Simulation summary

[r2SCAN on r2SCAN+rVV10 geometries] uncovered (100) face of Si0.5Ge0.5, reconstructed into asymmetric dimers with primitive (2×2) periodicity, surface Si atom (bonded to 3 Ge, and to C of the adsorbate; 0.4 Å below the adsorbate-free surface's top heavy atom) beside reacted AlEt3 (split into C4H10Al (on Ge) and C2H5 (on Si)), at a coverage of 0.82/nm² (remark: one random arrangement of the alloy; other products may be lower): Si Bader charge (ground state) = 1.02 e, final-state Bader charge of Si, including the core-hole charge = -0.02 e
[B2GP-PLYP-D3(BJ)//ωB97X-D3(BJ)] gaseous Ni(CO)(PMe3), name: carbonyl(trimethylphosphine)nickel (remark: not checked against measurements; the double hybrid and the other functionals disagree): vertical ionization potential = 7.77 eV, IP_ad = 7.60 eV
[RPBE + harmonic transition-state theory] nickel [Fm-3m, cubic], Cl hopping between interstitial positions, spin-polarized, FM order (remark: not checked against measurements; most of the impurity would be trapped at vacancies, so a measured diffusivity would be lower): log10 of the diffusion coefficient in m²/s at 100 °C = -12.5, log10 of the diffusion coefficient in m²/s at 400 °C = -9.8, log10 of the diffusion coefficient in m²/s at 800 °C = -8.5, activation energy for diffusion from the Arrhenius slope at 400 °C = 0.46 eV, log₁₀[D₀/(m² s⁻¹)] at 400 °C = -6.3
[CCSD(T)//ωB97X-D3(BJ)] gas-phase electron-impact dissociative ionization SO2Br + e⁻ → O⁺ + SOBr + 2e⁻ (remark: not checked against measurements): thermodynamic threshold (T = 0 K) = 17.20 eV
[DFT-PBEsol] Al1 Cu1 [C2/m, monoclinic], Cu lattice sites left vacant at random, c = 12.0/100 per lattice site, or 24% relative to Cu sites only: DOS at EF = 0.27 states/(eV atom)
[r2SCAN+rVV10] polar orthorhombic (space group No. 29) Hf0.5Zr0.5O2 co-substituted with Y (12.5% of cation sites) and Ce (6.25% of cation sites) plus compensating O-site vacancies (3.12% of O sites), fully relaxed, single Hf13Zr13Y4Ce2O62 SQS (remark: not checked against measurements; the polar phase is strongly distorted; a more distorted form of the stress-free polar phase is lower): mean optical dielectric constant = 4.87
[r2SCAN with semicore states] a-InGaZnO4 cooled at a rate of 270 × 10¹² K/s, Zn atom (bonded to 4 O at 1.91 to 2.05 Å), defect-free, melt-quenched sample 4 (remark: such values missed their lab check; a learned potential made the glass): zinc-67 quadrupolar coupling C_Q = 21.4 MHz
[RPBE] W [Im-3m], In on W's site next to a vacancy of W, in the lowest form on its migration path (remark: the same calculation in PBEsol missed its lab check): lowest eigenvalue of the elastic dipole tensor (positive for lattice expansion) = -8.6 eV, intermediate eigenvalue of the elastic dipole tensor (positive for lattice expansion) = -0.5 eV, largest eigenvalue of the defect force-dipole tensor (positive when the defect expands the lattice) = -0.5 eV
[RPBE//rev-vdW-DF2] Ru(CH3C(CH)C(CH2)CH3)(CO)3* → Ru(CO)3* + CH3C(CH)C(CH2)CH3* on Ru(0001) (remark: this method puts whole depositions too far uphill): surface reaction energy ΔE, each adsorbate in its own cell = -0.53 eV
[transition-state theory on RPBE//r2SCAN+rVV10] α-cristobalite SiO2(101) with 4.9 single Si-OH groups per nm², reaction O-WF5* + Si2H6 → O-WHF4* + SiH2(SiH3)F (ligand swap with a co-reactant; following O-H* + WF6 → O-WF5* + HF; the grafted W is bonded to one O of the surface), surface supercell of 1.63 nm² (remark: not checked against measurements): log10 r (r in s⁻¹ per free site), from the gas phase at 1 Torr and 100 °C = -21.3, log10 r (r in s⁻¹ per free site), from the gas phase at 1 Torr and 200 °C = -16.7, log10 r (r in s⁻¹ per free site), from the gas phase at 1 Torr and 300 °C = -13.6, log10 r (r in s⁻¹ per free site), from the gas phase at 1 Torr and 400 °C = -11.5
[HSE06 on r2SCAN geometries] amorphous oxide with a metal composition of In:Ga:Zn = 1:3:6, O atom (bonded to 1 In and 3 Zn; 2.64 Å from the defect) at an O vacancy (charge 0; the missing O was bonded to 1 Ga and 3 Zn; nearest metals Zn at 1.4 Å, Zn at 1.6 Å, Zn at 2.0 Å, Ga at 2.5 Å and Zn at 2.9 Å) (remark: such values missed their lab check; a learned potential made the glass; the sign means little, as η is near 1): ¹⁷O QCC (C_Q) = -1.20 MHz
[DFT-r2SCAN] Σ3 (55-1)/(117)[1-10] asymmetric tilt grain boundary in rock-salt HfN: d_min(Hf-Hf) = 3.06 Å, nearest-neighbor Hf-N distance (shortest) = 2.10 Å, d_min(N-N) = 2.79 Å
[DFT-HSE06] bixbyite indium sesquioxide, La hopping between interstitial positions, path: the lowest for long-range travel, charge +3 (remark: not checked against measurements): lowest eigenvalue of the saddle-point elastic dipole tensor relative to the orientation-averaged ground state (positive for lattice expansion) = 0.7 eV, middle eigenvalue of ΔP = P_saddle − ⟨P_ground state⟩, with ⟨ ⟩ the average over orientations (positive for lattice expansion) = 13.9 eV, largest eigenvalue of ΔPij = Pij(saddle) − ⟨Pij(ground state)⟩ averaged over orientations (positive for lattice expansion) = 19.0 eV
[r2SCAN-D4/SMD//B3LYP-D4 with 12 explicit outer waters] aqueous ligand substitution [Hf(OH)4(H2O)2] + H4SiO4 → [Hf(H3SiO4)(OH)3(H2O)2] + H2O, ligand, in any protonation state: silicate (remark: not checked against measurements, and ωB97M-V/SMD's mean absolute error on binding constants is 1.8 log units): log K value for the reaction at 25 °C = 3.4
[LDA on r2SCAN geometries] carborundum [F-43m, cubic], (111) ISF, at a hole carrier density nh of 2×10^20 cm^-3 (remark: not checked against measurements): fault energy per unit area = -3.0 mJ/m²
[DFT-r2SCAN] interstitial fluorine in amorphous indium gallium zinc oxide (In:Ga:Zn = 10:1:1), fluorine incorporated as fluoride, binding three indium atoms at 2.16, 2.33 and 2.52 Å, defect charge -1 (remark: a learned potential made the glass): ω_max of the defect (harmonic, host fixed) = 348 cm⁻¹, Bader charge q_Bader of that F = -0.80 e